Formula & Case & Method & Remark & Result \\
\hline
reaction NH* → H* + N* on Si/Ti-terminated C54-TiSi2(131) (axes a < b < c) & - & r2SCAN+rVV10//rev-vdW-DF2 & not checked against measurements & reaction energy (each species adsorbed separately) 0.31 eV \\
reaction Ti(N(CH3)2)Cp(NH)* → Ti(N(CH3)2)CpN* + H* on N/Ti-terminated TiN(100) & - & RPBE//rev-vdW-DF2 & this method puts whole depositions too far uphill & reaction energy (each species adsorbed separately) 0.90 eV \\
the reaction O2* → 2 O* on Rh(211) & - & rev-vdW-DF2 & not checked against measurements & reaction energy (each species adsorbed separately) -2.45 eV \\
(2×1) Si(100) with one fluorine atom chemisorbed on each atom of the surface dimers & etch step (*Si)SiF3 + H2O(g) → *SiH + SiF3(OH)(g) (H2O breaking the last Si-Si back bond; once the site has reacted with 2 F2), in-plane cell area of 1.18 nm² & HSE06-D3(BJ)//r2SCAN+rVV10 & not checked against measurements; may include the relief of strain in an etched pit & reaction energy (from the separated reactants to the separated products) -1.10 eV; reaction energy (from the separated reactants to the adsorbed products, before desorption) -1.58 eV; desorption energy of the gaseous product 0.47 eV \\